Computed values

Task: estimate the r2SCAN result for a neutral missing niobium atom (v_{Nb}) in Ca3NbN3 in Cmcm, no. 63 (Nb-rich).
Answer: formation energy 6.06 eV

Task: estimate the r2SCAN result for a neutral Ca vacancy in Ca3InP3 in Pnma (site 4c at 0.27 0.25 0.29, Ca-rich).
Answer: formation energy 4.30 eV

Task: estimate the r2SCAN result for a neutral missing bismuth atom (v_{Bi}) in BiGaTeO6 in P312, no. 149 (Bi-rich).
Answer: formation energy 8.20 eV

Task: estimate the r2SCAN result for a neutral missing copper atom (v_{Cu}) in CuGaCl4 in P-42c, no. 112 (Cu-rich).
Answer: formation energy 0.12 eV

Task: estimate the r2SCAN result for a neutral missing oxygen atom (v_{O}) in Ca2TiO4 in Pnma, no. 62 (site 8d at 0.16 0.54 0.28, O-rich).
Answer: formation energy 6.53 eV

Q: What does r2SCAN give for a neutral missing nickel atom (v_{Ni}) in Ni3In2Se2 in R-3m, no. 166 (Ni-rich)?
A: The formation energy is 0.49 eV.

Task: estimate the r2SCAN result for a neutral O vacancy in MgSnO3 in R3c (O-rich).
Answer: formation energy 4.75 eV

Task: estimate the r2SCAN result for a neutral missing platinum atom (v_{Pt}) in YPtP in P-6m2, no. 187 (Pt-rich).
Answer: formation energy 1.88 eV

Q: What does r2SCAN+rVV10 give for a neutral missing selenium atom (v_{Se}) in Ac4PtSe3 in Cmmm, no. 65 (site 2b at 0.5 0 0, Se-rich)?
A: The formation energy is 4.89 eV.

Task: estimate the r2SCAN+rVV10 result for a neutral missing niobium atom (v_{Nb}) in 1T-niobium(IV) sulfide in P-3m1, no. 164 (Nb-rich).
Answer: formation energy 4.14 eV

Task: estimate the r2SCAN result for a neutral missing scandium atom (v_{Sc}) in Heusler ScPd2Al in Fm-3m, no. 225 (Sc-rich).
Answer: formation energy 1.85 eV

Task: estimate the r2SCAN+U result for a neutral Ba vacancy in Ba2CoSi2O7 in P-421m (Ba-rich).
Answer: formation energy 8.66 eV

Q: What does r2SCAN give for a neutral missing strontium atom (v_{Sr}) in strontium dinitrate in Pa-3, no. 205 (Sr-rich)?
A: The formation energy is 12.06 eV.

Q: What does r2SCAN give for a neutral missing oxygen atom (v_{O}) in monazite-type strontium selenate (site 4e at 0.41 0.22 0.12, O-rich)?
A: The formation energy is 1.14 eV.

Q: What does r2SCAN give for a neutral missing tantalum atom (v_{Ta}) in BiTa3O9 in P21/m, no. 11 (site 4f at 0.47 0.01 0.7, Ta-rich)?
A: The formation energy is 14.53 eV.

Task: estimate the r2SCAN result for a neutral missing oxygen atom (v_{O}) in Ba3Ti3O6(BO3)2 in P-62m, no. 189 (site 3f at 0.74 0 0, O-rich).
Answer: formation energy 4.37 eV

Q: What does r2SCAN give for a neutral missing zinc atom (v_{Zn}) in 54R-zinc monosulfide in R3m, no. 160 (site 3a at 0 0 0.81, Zn-rich)?
A: The formation energy is 4.66 eV.

Task: estimate the r2SCAN result for a neutral missing boron atom (v_{B}) in MgB2C2 in Cmce, no. 64 (site 8e at 0.25 0.09 0.25, B-rich).
Answer: formation energy 4.67 eV

Q: What does r2SCAN give for a neutral missing selenium atom (v_{Se}) in ordered ZnSe0.25S0.75 in P-43m, no. 215 (Se-rich)?
A: The formation energy is 3.85 eV.

Q: What does r2SCAN give for a neutral Se vacancy in Ce2N2Se in P-3m1 (Se-rich)?
A: The formation energy is 3.13 eV.

Task: estimate the r2SCAN+rVV10 result for a neutral As vacancy in beta′-As2Te3 in P21/m (site 2e at 0.39 0.25 0.21, As-rich).
Answer: formation energy 0.48 eV

Q: What does r2SCAN give for a neutral O vacancy in Pb2ZrTiO6 in I4mm (site 8c at 0.24 0.24 0.68, O-rich)?
A: The formation energy is 5.19 eV.

Q: What does r2SCAN give for a neutral missing iridium atom (v_{Ir}) in half-Heusler NbIrSn (Ir-rich)?
A: The formation energy is 4.45 eV.

Q: What does r2SCAN give for a neutral missing zinc atom (v_{Zn}) in ordered Cd0.5Zn0.5SiAs2 in I-4, no. 82 (Zn-rich)?
A: The formation energy is 2.51 eV.

Q: What does r2SCAN+rVV10 give for a neutral missing selenium atom (v_{Se}) in Ag2CdSiSe4 in I-42m, no. 121 (Se-rich)?
A: The formation energy is 2.06 eV.

Q: What does r2SCAN give for a neutral missing indium atom (v_{In}) in Tb2Au2In in P4/mbm, no. 127 (In-rich) (remark: ends as Au on In's site beside a vacancy of Au)?
A: The formation energy is 2.11 eV.

Q: What does r2SCAN give for a neutral missing oxygen atom (v_{O}) in double perovskite La2ZnPtO6 (site 4e at 0.26 0.7 0.05, O-rich)?
A: The formation energy is 3.02 eV.

Q: What does r2SCAN give for a neutral missing tantalum atom (v_{Ta}) in lanthanum heptatantalate in P-6c2, no. 188 (site 12l at 0.03 0.34 0.16, Ta-rich)?
A: The formation energy is 14.62 eV.

Q: What does r2SCAN give for a neutral missing ruthenium atom (v_{Ru}) in NbRuB in Pmma, no. 51 (site 2f at 0.25 0.5 0.8, Ru-rich)?
A: The formation energy is 1.56 eV.

Measurements on Bi (rhombohedral, R-3m) find a vacancy formation energy of 0.35 eV.
Q: What does r2SCAN+rVV10 give for a neutral Bi vacancy in rhombohedral Bi in R-3m (Bi-rich)?
A: The formation energy is 1.54 eV.

Q: What does r2SCAN give for a neutral missing oxygen atom (v_{O}) in alpha-diboron trioxide in P3121, no. 152 (site 3a at 0.84 0 1/3, O-rich)?
A: The formation energy is 5.91 eV.

Q: What does r2SCAN+rVV10 give for a neutral missing magnesium atom (v_{Mg}) in ordered Mg0.5Zn0.5Se in Cm, no. 8 (site 2a at 0.25 0 0.74, Mg-rich)?
A: The formation energy is 5.39 eV.